Simulation summary

Crystal	Symmetry	Case	Theory	Result
BiScO3	C2/c	Pb on Bi's site	r2SCAN with HSE06 band edges	(+1/−1) CTL above the VBM 1.21 eV; (+1/−1) CTL below the CBM 2.68 eV
SrCuF4	I4/mcm	-	DFT-r2SCAN	energy above the hull (EAH) 0.0 meV/atom; energy of cohesion 4.59 eV per atom; mass per unit volume 4.45 g/cm³